Calculated properties

When a Zn atom (bonded to 4 O; 2.56 Å from the defect) at interstitial H (charge -1; as a hydroxyl; nearest metals Zn at 2.4 Å, Zn at 2.6 Å, In at 2.7 Å, In at 2.7 Å and Zn at 2.8 Å) in amorphous In-Ga-Zn-O (In:Ga:Zn = 2:1:3) is calculated with HSE06 on r²SCAN geometries (remark: such values missed their lab check; a learned potential made the glass; it may ionize in a larger cell; metals trap two of the electrons, and in HSE06 such forms are almost never as stable as charge +1; includes a lasting rearrangement of the glass), the C_Q(⁶⁷Zn) is 14.4 MHz.
When interstitial O in amorphous In-Ga-Zn oxide (In:Ga:Zn = 2:3:1) (at a site where it rests at charge 0 as a peroxide ion, with O bonded to Ga at 1.93 Å, Ga at 1.96 Å, and O bonded to Ga at 2.00 Å, Ga at 2.07 Å) is calculated with HISS (remark: a learned potential made the glass; not checked against measurements, and a related check on crystals missed; a single hole may be bound too weakly; one site in one model; includes a lasting rearrangement of the glass), the effective correlation energy U is -1.17 eV.
We ran DFT (r2SCAN) on the fcc Ir(111) / 7 atomic planes of N-terminated rock-salt TiN(111) / fcc Ir(111) junction (listed from the bottom up, matched at 16:13:16 surface cells, strained by up to 0.5%, each crystal's close-packed rows turned from the last one's by 14° then 14°, the two leads twinned) (remark: an idealized interface; a lower structure may exist) and found that its interplanar separation across the lower Ir/TiN interface is 1.88 Å, its nearest-neighbour Ir–N spacing (minimum) between the underlying Ir and the TiN is 1.99 Å and its nearest-neighbour Ir–Ti spacing (minimum) between the underlying Ir and the TiN is 2.89 Å.
When a Cl atom (in Cl3Si; bonded to Si; one of 2 alike) of reacted Si2Cl6 (split into Cl2Si (on Ir and O), Cl3OSi (with O from the slab, on Ir) and Cl (on Ir)) on Ir(111) surface with a 1/4 ML (2×2) oxygen overlayer in fcc hollow sites (coverage 0.98 per nm²) is calculated with RPBE ΔSCF on r²SCAN+rVV10 geometries (remark: not checked against measurements; other products may be lower; a charge-transfer final state, so the main line may lie higher), the ΔBE(Cl 2p3/2) vs. Cl bonded to Si in Si₂Cl₆(g) (adsorbate-free surface work function Φ added) is -0.84 eV.
We ran optB88-vdW//rev-vdW-DF2 on the Rh₂Si (001) surface [Pnma] (outer planes as cut: Rh/Rh/Si/Rh at depths of 0.0/1.0/1.3/2.0 Å, axes: 5.5 × 3.9 × 7.4 Å) (remark: not checked against measurements) and found that its work function Φ is 4.62 eV.
We ran LAK on r²SCAN geometries on an In atom (bonded to 6 O; 3.99 Å from the defect) at interstitial H (charge -1; as a hydroxyl; nearest metals Zn at 2.1 Å, In at 2.4 Å, Zn at 2.5 Å, Zn at 2.6 Å and Zn at 2.9 Å) in amorphous In-Ga-Zn-O (In:Ga:Zn = 5:1:6) (remark: such values missed their lab check, which had only other elements; a learned potential made the glass; the structure isn't a minimum in HSE06; it may ionize in a larger cell; metals trap two of the electrons, and in HSE06 such forms are almost never as stable as charge +1; includes a lasting rearrangement of the glass) and found that its indium-115 quadrupolar coupling C_Q is 138 MHz.
When the gas-phase dissociation TaCl3(OMe) → TaCl3 + OCH3 is calculated with PBE0-D3(BJ)//ωB97X-D3(BJ) (remark: not checked against measurements; a ground state's spin is unsure), the energy required to break the bond at T = 0 K is 4.42 eV.
We ran r²SCAN-D4//ωB97X-D3(BJ) on gaseous Fe(allyl) (name: (allyl)iron) (remark: a ground state's spin is unsure) and found that its electronic energy difference E(quartet) − E(sextet) is 0.13 eV.
When an O atom (bonded to 2 Ga and 1 Zn; 3.22 Å from the defect) at an O vacancy (charge 0; the missing O was bonded to 1 Ga and 2 Zn; nearest metals Zn at 1.4 Å, Zn at 1.6 Å, Ga at 1.6 Å, Zn at 3.5 Å and Ga at 3.6 Å) in a-InGaZnO₄ (low density, 5.24 g/cc) is calculated with LAK on r²SCAN geometries (remark: such values missed their lab check; a learned potential made the glass), the nuclear quadrupole coupling constant C_Q of ¹⁷O is 3.35 MHz.
When Cd(Al) in corundum (aluminum oxide) (net spin 2 μB at charge +1 and 1 μB at charge 0) is calculated with hybrid DFT (HSE06) (remark: such values missed their lab check), the E(q = +1, Req of q = 0) − E(q = +1, Req of q = +1) is 0.77 eV, the SHR in charge state +1, from the geometry of charge state 0 is 12, the ħω_eff, charge state q = +1, along the +1/0 configuration coordinate is 45 meV, the E(q = 0, Req of q = +1) − E(q = 0, Req of q = 0) is 0.82 eV, the SHR in charge state 0, from the geometry of charge state +1 is 13 and the ħω_eff, charge state q = 0, along the +1/0 configuration coordinate is 48 meV.
When an isolated pair of neutral Li and Ar atoms (lowest electronic state found, positive if the Ar end is positive) is calculated with scalar-relativistic r²SCAN, the dipole moment at R = 1.2 Å is 3.29 D, the dipole moment at R = 1.3 Å is 3.44 D, the dipole moment at R = 1.4 Å is 3.57 D, the dipole moment at R = 1.5 Å is 3.67 D, the dipole moment at R = 1.6 Å is 3.74 D and the dipole moment at R = 1.8 Å is 3.76 D.
We ran rev-vdW-DF2 on decomposition of adsorbed P(CH₃)₃ to adsorbed P(CH₃)₂ and adsorbed CH₃ on Al-terminated θ-CuAl₂(001) (remark: this method missed its lab check) and found that its energy barrier for the surface reaction from the adsorbed initial state is 1.59 eV and its apparent activation barrier, referenced to the gas-phase reactant is 0.41 eV.